{"compound": "TiC", "space_group": "Fm-3m", "system": "iodine trapped by the carbon vacancy, I with 6 Ti and 12 C neighbors, including C vacancy formation, chemical potentials from gaseous I2 for I and the pure element for C", "method": "PBEsol on rescaled r2SCAN geometries", "remark": "not checked against measurements; the small cell strains the trapped impurity, raising its energy", "energy of solution ΔE_sol (ZPE not included) [eV]": 6.08, "solution energy including r2SCAN zero-point energy [eV]": 6.11}
{"compound": "CoSi", "space_group": "P2_13", "system": "iodine trapped by the cobalt vacancy, I coordinated by 6 Co and 7 Si, one Si displaced from its site onto the Co sublattice, vacancy formation energy included, I referenced to I2 gas and removed Co to elemental Co", "method": "RPBE on rescaled r2SCAN geometries", "remark": "not checked against measurements", "energy of solution ΔE_sol (ZPE not included) [eV]": 9.24, "solution energy including r2SCAN zero-point energy [eV]": 9.27}
{"compound": "WN", "space_group": "Pm-3m", "system": "He trapped at a vacancy of N, He next to 5 N, including the vacancy's formation, He taken from He gas, removed N referred to the pure element", "method": "r²SCAN", "remark": "not checked against measurements; a site further from the vacancy may bind it more", "energy of solution ΔE_sol (ZPE not included) [eV]": 4.53, "dissolution energy including zero-point vibrational energy [eV]": 4.65}
{"compound": "interstitial Mo in amorphous Y2O3", "system": "in charge state +2, EF = (E_VBM + E_CBM)/2, averaged over the most favourable site per cell", "method": "PBEsol on r2SCAN geometries", "remark": "not checked against measurements; a learned potential made the glass; an electronic state is unsure; the glass settled further in some cells", "insertion energy relative to bulk Mo [eV]": 1.68, "insertion energy relative to an isolated Mo atom [eV]": -5.44}
{"compound": "an extra Co atom in amorphous Al3O3N", "system": "charge +2, Fermi level at mid-gap, mean over cells' lowest sites", "method": "HSE06 on r2SCAN geometries", "remark": "not checked against measurements; a learned potential made the glass; the glass settled further in some cells", "insertion energy relative to an isolated Co atom [eV]": -2.25}
{"compound": "Al3Ni2", "space_group": "P-3m1", "system": "substitutional Re impurity at the Ni site (Re_Ni), Δμi ≤ 0 and vacancy E_f ≥ 0 as the only bounds on the rich limits, no limits from other compounds", "method": "optB86b-vdW on r2SCAN geometries", "remark": "not checked against measurements", "Re impurity formation energy in the Ni-rich limit, referenced to bulk Re [eV]": 2.31, "Re impurity formation energy in the Al-rich limit, referenced to bulk Re [eV]": 0.77}
{"compound": "interstitial Ir in amorphous SrTiO3", "system": "in charge state -1, EF = (E_VBM + E_CBM)/2, averaged over the most favourable site per cell", "method": "DD-PBE0 on r2SCAN geometries", "remark": "not checked against measurements; a learned potential made the glass", "insertion energy relative to an isolated Ir atom [eV]": -2.46}
{"compound": "an extra Re atom in amorphous W50Si20N30", "system": "relaxed from the largest voids, mean over sites", "method": "PBEsol on r2SCAN geometries", "remark": "not checked against measurements; a learned potential made the glass; an estimate, as the glass settled further at some sites", "insertion energy relative to bulk Re [eV]": 0.70}
{"compound": "Ta5N6", "space_group": "P6_3/mcm", "system": "substitutional Co impurity at the Ta site (Co_Ta), lowest-energy inequivalent site", "method": "optB86b-vdW on r2SCAN geometries", "remark": "not checked against measurements", "defect formation energy of dissolved Co, chemical potentials fixed by bulk Co and bulk Ta [eV]": 1.81}
{"compound": "TiSi", "space_group": "Pnma", "system": "interstitial P atom (P_i), ground-state configuration, P adjacent to 4 Ti and 4 Si, for PH3 reacting to give dissolved P and free H2", "method": "r²SCAN", "remark": "not checked against measurements", "energy of solution ΔE_sol (ZPE not included) [eV]": 3.06, "dissolution energy including zero-point vibrational energy [eV]": 2.89}
{"compound": "AlOs", "space_group": "Pm-3m", "system": "substitutional Mo impurity at the Os site (Mo_Os)", "method": "r²SCAN", "remark": "not checked against measurements", "defect formation energy of dissolved Mo, chemical potentials fixed by bulk Mo and bulk Os [eV]": 0.89}
{"compound": "interstitial Ag in amorphous Al3O3N", "system": "in charge state -1, EF = (E_VBM + E_CBM)/2, averaged over the most favourable site per cell", "method": "r2SCAN+rVV10 on r2SCAN geometries", "remark": "not checked against measurements; a learned potential made the glass", "insertion energy relative to bulk Ag [eV]": 3.45, "insertion energy relative to an isolated Ag atom [eV]": 0.28}
{"compound": "Ta", "space_group": "P4_2/mnm", "system": "interstitial S atom (S_i), S absorbed from S2 gas into its preferred site, coordinated to 7 Ta", "method": "r2SCAN+rVV10 on rescaled r2SCAN geometries", "remark": "not checked against measurements", "energy of solution ΔE_sol (ZPE not included) [eV]": -1.41, "solution energy including r2SCAN zero-point energy [eV]": -1.36}
{"compound": "ZrC", "space_group": "Fm-3m", "system": "substitutional Ir impurity at the Zr site (Ir_Zr)", "method": "RPBE on r2SCAN geometries", "remark": "not checked against measurements", "defect formation energy of dissolved Ir, chemical potentials fixed by bulk Ir and bulk Zr [eV]": 4.37}
{"compound": "VN", "space_group": "P-6m2", "system": "substitutional Na impurity at the vanadium site (Na_V), Δμi ≤ 0 and vacancy E_f ≥ 0 as the only bounds on the rich limits, no limits from other compounds", "method": "RPBE on r2SCAN geometries", "remark": "not checked against measurements; a structure wasn't relaxed in its final electronic state", "Na impurity formation energy in the V-rich limit, referenced to bulk Na [eV]": 5.14, "Na impurity formation energy in the N-rich limit, referenced to bulk Na [eV]": 3.19}
{"compound": "interstitial Ir in amorphous Ta2O5", "system": "in charge state +3, EF = (E_VBM + E_CBM)/2, averaged over the most favourable site per cell", "method": "DD-PBE0 on r2SCAN geometries", "remark": "not checked against measurements; a learned potential made the glass", "insertion energy relative to an isolated Ir atom [eV]": -5.05}
{"compound": "AlTi2C", "space_group": "P6_3/mmc", "system": "interstitial Pd atom (Pd_i)", "method": "PBEsol on r2SCAN geometries", "remark": "not checked against measurements", "heat of solution of Pd from bulk palladium [eV]": -0.18}
{"compound": "interstitial Sn in amorphous Ta2O5", "system": "in charge state +2, EF = (E_VBM + E_CBM)/2, averaged over the most favourable site per cell", "method": "DD-PBE0 on r2SCAN geometries", "remark": "not checked against measurements; a learned potential made the glass; the glass settled further in some cells", "insertion energy relative to an isolated Sn atom [eV]": -4.53}
{"compound": "interstitial Ni atom in porous organosilicate glass (SiCOH) with two methyls per three Si atoms", "system": "in the 0 charge state, mean over the most stable site of each cell", "method": "DD-PBE0 on r2SCAN geometries", "remark": "not checked against measurements; the glass is a bond-switching model; this method may prefer other sites", "insertion energy relative to an isolated Ni atom [eV]": 0.71}
{"compound": "amorphous-phase Y2Si2O7", "system": "one H2 molecule, most stable site in a single supercell, center 2.57 Å from the nearest unperturbed host atom, shortest guest–host distance d(H–O) = 2.24 Å", "method": "r2SCAN+rVV10", "remark": "not checked against measurements; a learned potential made the glass", "solution energy (relative to the free gas, negative if bound) [eV]": -0.10, "zero-point energy (ZPE) contribution to the energy of solution [eV]": 0.12}
{"compound": "ZrN", "space_group": "Fm-3m", "system": "substitutional vanadium impurity at the Zr site", "method": "PBEsol on r2SCAN geometries", "remark": "not checked against measurements", "defect formation energy of dissolved V, chemical potentials fixed by bulk V and bulk Zr [eV]": 2.23}
{"compound": "Ti3SiC2", "space_group": "P63/mmc", "system": "Zr on Si's site", "method": "PBEsol on r2SCAN geometries", "remark": "not checked against measurements", "defect formation energy of dissolved Zr, chemical potentials fixed by bulk Zr and bulk Si [eV]": 1.63}
{"compound": "Ni2Si", "space_group": "Pnma", "system": "substitutional Ir impurity at the Ni site (Ir_Ni), lowest-energy inequivalent site, rich limits bounded by the elemental phases or spontaneous vacancy formation, competing compounds not considered", "method": "PBEsol on r2SCAN geometries", "remark": "not checked against measurements", "Ir impurity formation energy in the Ni-rich limit, referenced to bulk Ir [eV]": 0.16, "Ir impurity formation energy in the Si-rich limit, referenced to bulk Ir [eV]": -0.77}
{"compound": "NbSi2", "space_group": "P6222", "system": "interstitial Sb", "method": "r²SCAN", "remark": "not checked against measurements; it pushes an atom of Si off its site", "heat of solution of Sb from bulk antimony [eV]": 4.49}
{"compound": "NbN", "space_group": "P-6m2", "system": "substitutional Ca impurity at the Nb site (Ca_Nb), Δμi ≤ 0 and vacancy E_f ≥ 0 as the only bounds on the rich limits, no limits from other compounds", "method": "optB86b-vdW on r2SCAN geometries", "remark": "not checked against measurements; a structure wasn't relaxed in its final electronic state", "Ca impurity formation energy in the Nb-rich limit, referenced to bulk Ca [eV]": 2.35, "Ca impurity formation energy in the N-rich limit, referenced to bulk Ca [eV]": -0.32}
{"compound": "TaTiN2", "space_group": "I4_1/amd", "system": "substitutional vanadium impurity at the Ti site, chemically ordered alloy", "method": "PBEsol on r2SCAN geometries", "remark": "not checked against measurements", "defect formation energy of dissolved V, chemical potentials fixed by bulk V and bulk Ti [eV]": 1.76}
{"compound": "W", "space_group": "Im-3m", "system": "Y at a substitutional site (Y_W)", "method": "optB86b-vdW on r2SCAN geometries", "remark": "not checked against measurements", "heat of solution of Y from bulk yttrium [eV]": 1.78}
{"compound": "Mo2C", "space_group": "Pbcn", "system": "F trapped at a vacancy of Mo, F next to 3 Mo and 1 C, including the vacancy's formation, F taken from HF with release of H2, removed Mo referred to the pure element", "method": "PBEsol on rescaled r2SCAN geometries", "remark": "not checked against measurements", "energy of solution ΔE_sol (ZPE not included) [eV]": 4.09, "solution energy including r2SCAN zero-point energy [eV]": 4.04}
{"compound": "interstitial Zr in amorphous TaB2", "system": "relaxed from the largest voids, site-averaged", "method": "RPBE on r2SCAN geometries", "remark": "not checked against measurements; a learned potential made the glass", "insertion energy relative to bulk Zr [eV]": -0.60}
{"compound": "W2C", "space_group": "P-31m", "system": "chlorine trapped by the tungsten vacancy, Cl in a W vacancy surrounded by 3 W and 5 C, C host atoms displaced from ideal sites, vacancy creation included, Cl supplied from Cl2 gas, removed W to pure W", "method": "RPBE on rescaled r2SCAN geometries", "remark": "not checked against measurements", "energy of solution ΔE_sol (ZPE not included) [eV]": 3.40, "solution energy including r2SCAN zero-point energy [eV]": 3.45}
{"compound": "Al3Ru2", "space_group": "I4/mmm", "system": "substitutional La impurity at the Ru site (La_Ru), Δμi ≤ 0 and vacancy E_f ≥ 0 as the only bounds on the rich limits, no limits from other compounds", "method": "optB86b-vdW on r2SCAN geometries", "remark": "not checked against measurements", "La impurity formation energy in the Ru-rich limit, referenced to bulk La [eV]": 4.17, "La impurity formation energy in the Al-rich limit, referenced to bulk La [eV]": 2.50}
{"compound": "TiAl3", "space_group": "I4/mmm", "system": "S trapped at a vacancy of Al, the lowest of the inequivalent Al sites, S next to 4 Ti and 8 Al, including the vacancy's formation, S taken from H2S with release of H2, removed Al referred to the pure element", "method": "r²SCAN", "remark": "not checked against measurements", "energy of solution ΔE_sol (ZPE not included) [eV]": 0.16, "dissolution energy including zero-point vibrational energy [eV]": 0.07}